Simulation summary

Task: estimate the LDA result for Ti-site vanadium (site 2 of 2) in titanium oxide (TiO₂) [Cmmm] (under +3% of biaxial strain in the (110) plane, 1 in 8).
Answer: lattice parameter a 6.321 Å, unit-cell edge length b 6.634 Å, unit-cell parameter c 3.011 Å, average nearest-neighbor distance at the 6-coordinate dopant site 1.931 Å and relative change in volume per atom -0.450 %

Q: What does rVV10 give for hexagonal graphite (C)?
A: The lattice parameter a is 2.470 Å and the unit-cell parameter c is 6.735 Å.
Experiment gives it a = 2.46, c = 6.7 Å (graphite, 300 K).

Q: What does PBE give for B2 HfCo [Pm-3m]?
A: The lattice parameter a is 3.161 Å, the density is 12.48 g/cm3, the mean nearest-neighbor separation is 2.738 Å and the minimum atomic pair distance r_min is 2.738 Å.
Measurements on it find a = 3.165 Å (primitive cubic, powder, mechanically alloyed).

Task: estimate the LDA result for NbHfCN [R3m].
Answer: lattice parameter a 3.148 Å and unit-cell parameter c 15.49 Å

Task: estimate the PBE result for iron nickel boride (FeNiB₂) [Pmn2₁].
Answer: lattice parameter a 3.073 Å, unit-cell edge length b 5.200 Å, unit-cell parameter c 3.964 Å, density 7.140 g/cm3, mean nearest-neighbor separation 1.967 Å and minimum atomic pair distance r_min 1.845 Å

Q: What does PBEsol give for strontium ruthenium niobium oxide (Sr₂RuNbO₆) [I4/m]?
A: The lattice parameter a is 5.572 Å and the unit-cell parameter c is 7.945 Å.

Task: estimate the PBEsol result for Zn-site Mg (next to 5 Pt and 1 Zn) in platinum zinc germanide (Pt₃Zn₃Ge₂) [Pm] (1 in 12).
Answer: lattice parameter a 5.434 Å, unit-cell edge length b 4.023 Å, unit-cell parameter c 5.718 Å, average nearest-neighbor distance at the 6-coordinate dopant site 2.693 Å and relative change in volume per atom 0.000 %

Task: estimate the PBEsol result for Cu substituting for Ge in Ti2GeSi3 [C2] (1 in 6).
Answer: lattice parameter a 4.809 Å, unit-cell edge length b 8.248 Å, unit-cell parameter c 4.919 Å, average nearest-neighbor distance at the 10-coordinate dopant site 2.630 Å and relative change in volume per atom -0.163 %